Computed values

Crystal  Symmetry  Case  Theory  Remark  Result
bare germanium (001) surface with a 2×1 reconstruction  -  gain peak (mostly the antisymmetric Ge-H stretch of GeH3 bonded to Ge) in the infrared difference spectrum (after less before, reacting groups only, field normal to the surface, 20 cm-1 line width) of the step GeH4(g) → GeH3* + H* (at the two atoms of one dimer (bare Ge and bare Ge)), 2.6 nm² supercell  r2SCAN+rVV10  the product may have lower forms  harmonic wavenumber 2142 cm-1
α-cristobalite SiO2(101) surface with 4.9 single silanol groups per nm²  -  band of the O-H stretch of weakly hydrogen-bonded OH bonded to Si and Zn (one mode per cell) at the reacting site before the step Zn-O-H* + HfCl4 → Zn-O-HfCl3* + HCl (earlier: ZnMe2 binds at O-H and loses Me as CH4, then H2O replaces the grafted group's Me with OH, releasing CH4), 1.6 nm² supercell  rev-vdW-DF2  such values missed their lab check in r2SCAN+rVV10  harmonic wavenumber 3527 cm-1
gallium(III) nitride  -  In_Ga–Mg_Ga complex, charge -1, Cs symmetry, local vibrational mode: the 2nd highest of 3, in a phonon gap  r2SCAN meta-GGA  its lab check passed, but had no case like this  harmonic wavenumber 370 cm-1; harmonic wavenumber (²⁶Mg in place of ²⁴Mg at the defect's Mg) 364 cm-1
aluminium nitride  -  Li_Al–H_i complex, charge +1, Cs symmetry, local vibrational mode: the only one, mainly a stretch of N-H  r2SCAN meta-GGA  the ground state's spin is unsure  harmonic wavenumber 3474 cm-1; harmonic wavenumber (D in place of the defect's H) 2530 cm-1; harmonic wavenumber (¹⁵N in place of ¹⁴N at an N 1.02 Å from the defect's H) 3467 cm-1
hydroxylated alpha-Al2O3 (0001) carrying 15.3 × 10¹⁴ bridging OH/cm²  -  gain peak (mostly the antisymmetric C-H stretch of CH3 bonded to Al) in the infrared difference spectrum (after less before, reacting groups only, field normal to the surface, 20 cm-1 line width) of the step O-SiMe3* + Al2Me6 → O-Al2Me5* + SiMe4 (earlier: SiMe3(NMe2) binds at O-H and loses NMe2 as HNMe2), 1.4 nm² supercell  r2SCAN+rVV10  such values missed their lab check in r2SCAN+rVV10; the product may have lower forms  harmonic wavenumber 3053 cm-1
β-Si3N4(0001) surface terminated with 6.0 NH2 and 6.0 NH per nm²  -  band of the rock of CH3 bonded to N (mixed with the antisymmetric N-C stretch of CH3 bonded to N; the lower in wavenumber of 2 such; 10 modes per cell) at the reacting site after the step N-H* + Hf(NMe2)4 → N-Hf(NMe2)3* + HNMe2, 1.5 nm² supercell  rev-vdW-DF2  such values missed their lab check in r2SCAN+rVV10; the product may have lower forms  harmonic wavenumber (intensity-weighted mean) 1090 cm-1
Ru(0001), with a quarter layer of O in hcp hollows (2×2)  -  gain peak (mostly the C-H stretch of CH3 bonded to C) in the infrared difference spectrum (after less before, reacting groups only, field normal to the surface, 20 cm-1 line width) of the step ZnEt2 → ZnEt* + Et*, 1.0 nm² cell  r2SCAN+rVV10  such values missed their lab check in r2SCAN+rVV10; the product may have lower forms  harmonic wavenumber 2638 cm-1
OH-covered monoclinic HfO2(-111) (2.3 terminal OH nm⁻², 2.3 bridging OH nm⁻²)  -  gain peak (mostly the wag of CH2 bonded to Al and C) in the infrared difference spectrum (after less before, reacting groups only, field normal to the surface, 20 cm-1 line width) of the step O-H* + AlEt3 → O-AlEt2* + C2H6, 1.3 nm² supercell  r2SCAN+rVV10  such values missed their lab check in r2SCAN+rVV10; the product may have lower forms  harmonic wavenumber 1209 cm-1
indium(III) phosphide  -  Be_In, charge -1, Td symmetry, local vibrational mode: the highest of 2, 3-fold degenerate  r2SCAN meta-GGA  -  harmonic wavenumber 440 cm-1; harmonic wavenumber (64-site cell, one k-point) 447 cm-1
bare Ir(111) surface  -  band of the bend of IrH bonded to 9 Ir (the lower in wavenumber of 2 such; one mode per cell) at the reacting site before the step Br* + H* → HBr (earlier: HBr dissociates at a bond to H), 1.0 nm² supercell  DFT (PBEsol)  such values missed their lab check in r2SCAN+rVV10  harmonic wavenumber 385 cm-1
Si(100)-(2×1):H with one H bonded to each Si of every dimer  -  loss peak (mostly the Si-H stretch of SiH bonded to three Si) in the infrared difference spectrum (after less before, reacting groups only, field normal to the surface, 20 cm-1 line width) of the step Si-H* + SiPh(OMe)3 → Si-SiPh(OMe)2* + MeOH, 1.2 nm² supercell  r2SCAN+rVV10  the product may have lower forms  harmonic wavenumber 2156 cm-1
zinc-blende GeSi  F-43m  B_Si–Vac_Si complex, an ordered alloy, charge 0, Cs symmetry, local vibrational mode: the 3rd highest of 3, mainly a stretch of Ge-B  PBEsol at r2SCAN's lattice  the cell may be too small; may depend on the cell's size and k-points  harmonic wavenumber 490 cm-1
C  Fd-3m  As on C's site next to interstitial C, charge +2, C1 but nearly Cs symmetry, local vibrational mode: the 2nd highest of 3 found about its light atoms  HSE06 at r2SCAN's lattice  -  harmonic wavenumber 1661 cm-1
2H-molybdenum(IV) sulfide  -  N_S–W_Mo complex, 2H polytype, at the measured lattice, charge -1, Cs symmetry, local vibrational mode: the 2nd highest of 4  HSE06 hybrid DFT  -  harmonic wavenumber 571 cm-1
bare Rh(111) surface  -  band of the umbrella of CH3 bonded to Al and Rh (one mode per cell) at the reacting site after the step AlMe3 → AlMe2* + Me*, 1.0 nm² supercell  r2SCAN+rVV10  such values missed their lab check in r2SCAN+rVV10; the product may have lower forms  harmonic wavenumber 1203 cm-1; harmonic wavenumber with D in place of H 912 cm-1
hexagonal La2O3  P-3m1  Al on La's site next to N on O's site, charge +2, at a 4-fold site of O, C1 symmetry, local vibrational mode: the 3rd highest of 5, mainly a stretch of O-Al  r2SCAN meta-GGA  its lab check passed, but had no case like this  harmonic wavenumber 693 cm-1; harmonic wavenumber (¹⁸O in place of ¹⁶O at an O 1.79 Å from the defect's Al) 675 cm-1
bare W(110)  -  band of the skeletal bend at C bonded to two C, N and two W (mixed with the skeletal bend at W bonded to N and 10 W; the 2nd highest in wavenumber of 3 such; one mode per cell) at the reacting site after the step aniline → NHPh* + H* (aniline dissociates at a bond to H), 1.1 nm² cell  rev-vdW-DF2  such values missed their lab check in r2SCAN+rVV10; the product may have lower forms  harmonic wavenumber 443 cm-1
Mo(110)-(2×1)-O with O in threefold hollows at half-monolayer coverage  -  band of the antisymmetric N-H stretch of weakly hydrogen-bonded NH2 bonded to two Mo (one mode per cell) at the reacting site after the step NH3 → NH2* + H* (NH3 dissociates at a bond to H), 1.1 nm² supercell  DFT (PBEsol)  such values missed their lab check in r2SCAN+rVV10; the product may have lower forms  harmonic wavenumber 3381 cm-1
amorphous InGaZnO4 with 6.9 OH/nm²  -  band of the bend of OH bonded to In and Zn (the higher in wavenumber of 2 such; one mode per cell) at the reacting site after the step O-H* + O-AlMe2* → (O)2AlMe* + CH4 (earlier: AlMe3 monomer binds at O-H and loses Me as CH4), 1.2 nm² supercell  rev-vdW-DF2  such values missed their lab check in r2SCAN+rVV10; one small patch, and a learned potential made the glass; the product may have lower forms  harmonic wavenumber 918 cm-1